Calculated properties

* atomic O adsorbed on Ru(0001) precovered with 1.3 (EtCp) per nm², 1.59 nm² cell: rev-vdW-DF2 (remark: this method missed its lab check on clean surfaces) formation energy (against H2O(g) and H2(g)) -0.68 eV
* a-InGaZnO (In:Ga:Zn = 3:1:2) with one O atom replaced by N, O site with original O–In bond lengths of 2.10, 2.18, 2.21 and 2.27 Å, EF at the CBM, referenced to ½N2 and ½O2: HSE06 (relaxed in HSE06) (remark: a learned potential made the glass; not checked against measurements, and a related check on crystals missed; one site in one model) formation energy (charge 0) 4.87 eV, formation energy (charge -1) 4.04 eV
* CH3O adspecies on the Si termination of C54 TiSi2(111): r2SCAN+rVV10//rev-vdW-DF2 (remark: the same calculation in rev-vdW-DF2 missed its lab check) formation energy (against CH4(g), H2O(g) and H2(g)) 0.17 eV
* interstitial oxygen in amorphous gallium zinc oxide (Ga:Zn = 1:2), at a site where it rests at charge 0 as a peroxide ion, with O bonded to Zn at 1.97 Å, Zn at 2.04 Å, Zn at 2.20 Å, and O bonded to Zn at 2.01 Å, Ga at 2.20 Å, Zn at 2.50 Å, Fermi level at the conduction band minimum, against ½O2: DD-PBE0 (remark: a learned potential made the glass; not checked against measurements, and a related check on crystals missed; a single hole may be bound too weakly; one site in one model) formation energy (charge -1) -0.77 eV
* SiH2F on Si-terminated tetragonal WSi2(112): r2SCAN+rVV10//rev-vdW-DF2 (remark: the same calculation in rev-vdW-DF2 missed its lab check; some starts fell apart, so it may be short-lived) formation energy (against HF(g), SiH4(g) and H2(g)) -2.06 eV
* Ti(HCl)(NH2)Cl3(ads) on TiN(100) with N/Ti termination: r2SCAN+rVV10//rev-vdW-DF2 (remark: the same calculation in rev-vdW-DF2 missed its lab check) formation energy (against Ti(s), HCl(g), NH3(g) and H2(g)) -9.06 eV
* F occupying the oxygen site in a-InGaZnO4 cooled from the melt at 270 K/ps, EF = EC, relative to ½F2 and ½O2, O site with neighbors Ga (1.88 Å), Ga (1.91 Å), Zn (2.09 Å) and In (2.28 Å) in the pristine host: HSE06 (relaxed in HSE06) (remark: a learned potential made the glass; not checked against measurements; one site in one model; may include the glass's own relaxation; the ion has left its site, so it's more like an interstitial near a neutral vacancy; includes a lasting rearrangement of the glass) formation energy (charge -1) 0.62 eV
* Al(CH3)2Cl2(ads) on NiAl(110) with Al/Ni termination: optB88-vdW//rev-vdW-DF2 (remark: the same calculation in rev-vdW-DF2 missed its lab check) formation energy (against Al(s), CH4(g), HCl(g) and H2(g)) -2.42 eV
* F interstitial in amorphous In-Ga-Zn-O (In:Ga:Zn = 1:1:2), site where it relaxes to a fluoride ion in the -1 charge state, F coordinated to Ga (2.05 Å) and In (2.15 Å), Fermi level at the CBM, relative to ½F2: HISS (remark: a learned potential made the glass; not checked against measurements; one site in one model) formation energy (charge -1) -3.25 eV
* H interstitial near the amorphous Al2O3/amorphous In3GaZn2O8 interface, 2.8 Å from interface 1 in a-In3GaZn2O8, bonded to 1 O for q = +1 and to 1 In + 1 Zn for q = -1, EF at the VBM of a-In3GaZn2O8, relative to H2 molecules: HSE06 (remark: one site in one model; its depth differs with its charge; not checked against measurements) formation energy (charge +1) -2.73 eV
* O vacancy in the vicinity of the a-Al2O3/a-HfO2 interface, 1.9 Å from interface 2 in a-Al2O3, coordinated by 3 Al and 1 Hf, EF at the a-HfO2 VBM, chemical potential referenced to O2 molecules: HISS (remark: one site in one model; not checked against measurements) formation energy (charge 0) 6.50 eV
* O vacancy in the vicinity of the a-InGa3Zn2O8/a-HfO2 interface, mixed Ga/In coordination (2 Ga, 1 In), 2.5 Å inside a-InGa3Zn2O8 from interface 1, EF at the top of the a-InGa3Zn2O8 valence band, μ set by molecular O2: r2SCAN (remark: one site in one model; not checked against measurements) formation energy (charge 0) 3.33 eV
* interstitial Cl in amorphous In-Ga-Zn oxide (In:Ga:Zn = 1:2:1), at a site where it rests at charge -1 as a chloride ion, with Cl bonded to Zn at 2.27 Å, Zn at 2.67 Å, Fermi level at the conduction band minimum, against ½Cl2: HSE06 (relaxed in HSE06) (remark: a learned potential made the glass; not checked against measurements; one site in one model) formation energy (charge -1) -0.58 eV
* Ir(111) with adsorbed CHCHCCHO: r2SCAN+rVV10//rev-vdW-DF2 (remark: the same calculation in rev-vdW-DF2 missed its lab check) formation energy (against CH4(g), H2O(g) and H2(g)) 4.24 eV
* Hf(NH2)Cl3(ads) on HfN(100) with Hf/N termination: optB88-vdW//rev-vdW-DF2 (remark: the same calculation in rev-vdW-DF2 missed its lab check; the program warned about an electronic state) formation energy (against Hf(s), HCl(g), NH3(g) and H2(g)) -9.60 eV
* CH3C(CH)O adsorbed on Si-terminated MnP-type RhSi(011) (axes b < a < c): optB88-vdW//rev-vdW-DF2 (remark: the same calculation in rev-vdW-DF2 missed its lab check) formation energy (against CH4(g), H2O(g) and H2(g)) 1.94 eV
* Mo(NH2)* on the Mo/N-terminated β-Mo2N(001) surface: rev-vdW-DF2 (remark: this method missed its lab check) formation energy (against Mo(s), NH3(g) and H2(g)) 0.53 eV
* BC adsorbed on Al-terminated Al3Ti(110): rev-vdW-DF2 (remark: this method missed its lab check) formation energy (against BH3(g), CH4(g) and H2(g)) 0.72 eV
* F interstitial in amorphous In-Ga-Zn-O (In:Ga:Zn = 5:1:6), site where it relaxes to a fluoride ion in the -1 charge state, F coordinated to Zn (2.12 Å) and In (2.12 Å), Fermi level at the CBM, relative to ½F2: HSE06 (relaxed in HSE06) (remark: a learned potential made the glass; not checked against measurements; one site in one model) formation energy (charge -1) -2.81 eV
* H_i at the a-SiO2/a-InGaZnO4 interface (model no. 2), depth of 0.4 Å in amorphous SiO2 from interface 2, 1 O neighbor(s) in charge state +1, 1 Zn neighbor(s) in charge state -1, EF = E_VBM of a-InGaZnO4, referenced to molecular H2: HISS (remark: one site in one model; the H stays a proton, with its electrons on the stack's own atoms; not checked against measurements) formation energy (charge 0) 1.49 eV
* interstitial O in amorphous In-Zn oxide (In:Zn = 2:1), at a site where it rests at charge 0 as a peroxide ion, with O bonded to In at 2.07 Å, In at 2.37 Å, and O bonded to Zn at 2.02 Å, In at 2.26 Å, In at 2.28 Å, Fermi level at the conduction band minimum, against ½O2: HSE06 (relaxed in HSE06) (remark: a learned potential made the glass; not checked against measurements, and a related check on crystals missed; one site in one model) formation energy (charge 0) 1.03 eV
* flake-C13 adsorbed on Rh(211), flake-C13: three fused rings of six bare carbon atoms, around one that they share: r2SCAN+rVV10//rev-vdW-DF2 (remark: the same calculation in rev-vdW-DF2 missed its lab check; the slab's lower magnetic state isn't used) formation energy (against CH4(g) and H2(g)) 22.15 eV
* a-InGaZnO (In:Ga:Zn = 1:4:1) with one O atom replaced by N, host O site (original neighbors: Ga 1.91 Å, Zn 1.92 Å, In 2.44 Å), Fermi level: CBM, references: 1/2 N2, 1/2 O2: HSE06 (remark: a learned potential made the glass; not checked against measurements, and a related check on crystals missed; a single hole may be bound too weakly; one site in one model) formation energy (charge 0) 4.36 eV
* MoO(C6H6) adsorbed on Mo(321): r2SCAN+rVV10//rev-vdW-DF2 (remark: the same calculation in rev-vdW-DF2 missed its lab check) formation energy (against Mo(s), CH4(g), H2O(g) and H2(g)) 2.67 eV
* interstitial molecular O2 in amorphous In-Ga-Zn-O with In:Ga:Zn of 4:1:1, void-edge site that at charge 0 holds end-on triplet O2, distal O not bonded to a metal, proximal O 2.59 Å from In, EF at the conduction band bottom, measured against gas-phase O2: HISS (remark: a learned potential made the glass; not checked against measurements, and a related check on crystals missed; without dispersion; one site in one model) formation energy (charge 0) 0.79 eV, formation energy (charge -1) -0.47 eV, formation energy (charge -2) -1.04 eV
* CH3CHCH adsorbed on Al-terminated RuAl(100): optB88-vdW//rev-vdW-DF2 (remark: the same calculation in rev-vdW-DF2 missed its lab check) formation energy (against CH4(g) and H2(g)) 2.51 eV
* F occupying the oxygen site in a-Ga2O3, on a threefold O site with Ga neighbors at 1.86, 1.89 and 1.96 Å in the pristine host, Fermi energy at the conduction band edge, with respect to ½F2 and ½O2: HSE06 (relaxed in HSE06) (remark: a learned potential made the glass; not checked against measurements; one site in one model) formation energy (charge +1) 0.40 eV
* CH3CH2CHC(ads) on IrAl(110) with Al/Ir termination: r2SCAN+rVV10//rev-vdW-DF2 (remark: the same calculation in rev-vdW-DF2 missed its lab check) formation energy (against CH4(g) and H2(g)) 3.60 eV
* CNC(CH3)NC adsorbed on Ni(111): rev-vdW-DF2 (remark: this method missed its lab check) formation energy (against CH4(g), NH3(g) and H2(g)) 4.92 eV
* Cu(111) with adsorbed CH3NC(CH3)NCHO: rev-vdW-DF2 (remark: this method missed its lab check) formation energy (against CH4(g), NH3(g), H2O(g) and H2(g)) 4.40 eV
* interstitial chlorine in amorphous indium zinc oxide (In:Zn = 5:1), EF = E_CBM, with respect to ½Cl2, site geometry at charge -1: chloride ion, d(Cl–In) = 2.64 and 2.92 Å: HISS (remark: a learned potential made the glass; not checked against measurements; one site in one model) formation energy (charge -1) -0.30 eV
* SiBrI2 adsorbed on the (10-12) facet of TaSi2 with Si as the terminating layer: r2SCAN+rVV10//rev-vdW-DF2 (remark: the same calculation in rev-vdW-DF2 missed its lab check) formation energy (against HBr(g), SiH4(g), HI(g) and H2(g)) -3.54 eV